Ge DB (O_3 back-bonds) with added Cl near the GeO₂/Ge(001) interface, 3.6 Å into the amorphous GeO2 from interface 2 / HISS (remark: one site in one model; a nearby site is lower; a lower state of another sort isn't counted; the site was built around H, so may be tight; a lower structure may be missing; not checked against measurements) / ΔE_rxn for passivation (ref. molecular Cl₂, EF at Ge midgap, neg. = exothermic) -2.33 eV / ΔE_pass (from HCl, 1/2 H₂ released, EF at Ge midgap, negative if exothermic) -1.31 eV
•In≡As2O dangling bond with an added Cl, near the Al₂O₃/InAs(001) interface with In termination, 0.5 Å into the InAs from interface 2, the lower cation-terminated (001) face of InAs against Al2O3 / HSE06 hybrid DFT (remark: one site in one model; a nearby site is lower; a lower state of another sort isn't counted; the site was built around H, so may be tight; a lower structure may be missing; includes a wider rearrangement of the stack; not checked against measurements) / passivation reaction energy Er (products minus reactants) using Cl₂ molecules as the reference, with the Fermi level halfway between the InAs band edges -0.43 eV / passivation energy E_pass (HCl in, 1/2 H₂ out, negative = exothermic) at midgap Fermi level of InAs 0.55 eV
a Ge dangling bond (backed by two Si and one Ge) with added Cl near the interface of SiO2 on relaxed Si0.5Ge0.5(001), 1.4 Å into the Si0.5Ge0.5 from interface 1 / HSE06 hybrid DFT (remark: one site in one model; the site was built around H, so may be tight; a lower structure may be missing; not checked against measurements) / passivation reaction energy Er (products minus reactants) using Cl₂ molecules as the reference, with the Fermi level halfway between the Si₀.₅Ge₀.₅ band edges -1.49 eV / passivation energy E_pass (HCl in, 1/2 H₂ out, negative = exothermic) at midgap Fermi level of Si₀.₅Ge₀.₅ -0.51 eV
an O vacancy with added Cl near the interface of amorphous HfO2 on amorphous SiO2, 5.5 Å into the amorphous HfO2 from interface 1 / r2SCAN meta-GGA (remark: one site in one model; a lower structure may be missing; not checked against measurements) / E_reaction (passivation, Cl₂ reservoir) at EF = E_midgap of amorphous HfO₂, negative for exothermic -2.29 eV / DFT reaction energy of HCl passivation with 1/2 H₂ by-product, EF at mid-gap in amorphous HfO₂ (negative values exothermic) -1.32 eV
Si dangling bond with three C neighbors and an added Cl atom near the 4H-SiC(0001)/Al₂O₃ interface, 0.9 Å into the 4H-SiC from interface 1, the Si face, (0001), of 4H-SiC against Al2O3 / r2SCAN meta-GGA (remark: one site in one model; the site was built around H, so may be tight; a lower structure may be missing; not checked against measurements) / energy of the passivation reaction with atoms taken from or returned to Cl₂ molecules, for a Fermi level in the middle of the 4H-SiC band gap (negative when exothermic) -1.48 eV / passivation energy ΔE_pass with HCl as precursor and 1/2 H₂ as by-product (negative = exothermic), EF at midgap of 4H-SiC -0.51 eV
oxygen vacancy with an added chlorine atom near the interface of orthorhombic Hf₀.₅Zr₀.₅O₂(100) deposited on amorphous Al₂O₃, 0.0 Å into the amorphous Al2O3 from interface 1 / HISS (remark: one site in one model; a lower structure may be missing; not checked against measurements) / passivation reaction energy (negative if exothermic) exchanging atoms with Cl₂ molecules, Fermi level at mid-gap of orthorhombic Hf₀.₅Zr₀.₅O₂ -0.10 eV / passivation reaction energy (negative if exothermic) from HCl, releasing 1/2 H2 (Fermi level at mid-gap of orthorhombic Hf0.5Zr0.5O2) 0.92 eV
Cl-decorated regular C-C bond near the interface of SiO₂ on polar 4H-SiC faces, model 4, 1.1 Å into the 4H-SiC from interface 1, the Si face, (0001), of 4H-SiC against SiO2 / HSE06 hybrid DFT (remark: one site in one model; the passivant doesn't stay bonded at the defect; its depth differs with its charge; not checked against measurements) / energy of the passivation reaction with atoms taken from or returned to Cl₂ molecules, for a Fermi level in the middle of the 4H-SiC band gap (negative when exothermic) 1.12 eV / passivation energy ΔE_pass with HCl as precursor and 1/2 H₂ as by-product (negative = exothermic), EF at midgap of 4H-SiC 2.10 eV